{"compound": "cubic NiAl (nickel monoaluminide)", "space_group": "Pm-3m, No. 221", "system": "freestanding 0.85-nm-diameter nanowire oriented along the [111] direction, 24-atom Al12Ni12 repeat unit", "method": "r²SCAN", "remark": "this method missed its lab check on elements' work functions", "work function Φ [eV]": 4.63}
{"compound": "an O vacancy in amorphous In-Zn oxide (In:Zn = 1:1)", "system": "162-atom sample no. 4", "method": "DD-PBE0 + transition-state theory with r²SCAN prefactors", "remark": "a learned potential made the glass; not checked against measurements; the highest saddle's energy is only estimated", "log10 diffusion coefficient (cm²/s) of the defect with charge +2 at T = 100 °C": -20.8, "log10 diffusion coefficient (cm²/s) of the defect with charge +2 at T = 200 °C": -16.7, "log10 diffusion coefficient (cm²/s) of the defect with charge +2 at T = 300 °C": -14.1, "log10 diffusion coefficient (cm²/s) of the defect with charge +2 at T = 400 °C": -12.2}
{"compound": "triclinic HfZrO4 (HZO)", "space_group": "P-1, No. 2", "system": "Bi atom occupying a Zr lattice site (BiZr), chemically ordered alloy", "method": "r²SCAN", "d_NN(Bi–O) at q = +1 [Å]": 2.09, "Bi dopant offset from the lattice site at q = +1 [Å]": 0.04}
{"compound": "amorphous In-Ga-Zn-O (In:Ga:Zn = 2:1:1)", "system": "O atom (bonded to 1 In, 1 Ga and 1 Zn at 1.79 to 2.10 Å), quenched, defect-free, sample ID 7", "method": "HSE06 on r²SCAN geometries", "remark": "such values missed their lab check; a learned potential made the glass", "electric quadrupole coupling constant C_Q of the O-17 nucleus [MHz]": 5.51}
{"compound": "gas-phase reaction Ru3(CO)12 → Ru3(CO)11 + CO", "method": "RPBE//PBE0-D3(BJ)", "remark": "the same calculation in ωB97M-V missed its lab check", "molar reaction enthalpy at 298 K [kJ mol⁻¹]": 105.3}
{"compound": "gaseous MoCpCl(CO)⁺", "system": "doublet, cation of: carbonylchloro(cyclopentadienyl)molybdenum", "method": "ωB97M-V//ωB97X-D3(BJ)", "remark": "a ground state's spin is unsure", "E_elec(S = 3/2) − E_elec(S = 1/2) [eV]": 0.14}
{"compound": "hydroxylated bixbyite Y2O3(111) surface with 3.1 bridging OH groups per nm²", "system": "C atom (in C6H6N; bonded to N and 2 C, and to Y of the surface) of the adsorbed product of the step OH* + aniline → NHPh* + H2O, 0.52 nm⁻² coverage", "method": "HSE06 ΔSCF on r²SCAN+rVV10 geometries", "remark": "not checked against measurements; the product may have lower forms", "C 1s core-electron binding energy shift (ΔCEBE) relative to C bonded to N and 2 C in an isolated aniline molecule [eV]": -1.35}
{"compound": "IrS2 → IrS + S (gas phase)", "method": "B2GP-PLYP-D3(BJ)//ωB97X-D3(BJ)", "remark": "not checked against measurements", "energy required to break the bond at T = 0 K [eV]": 4.16}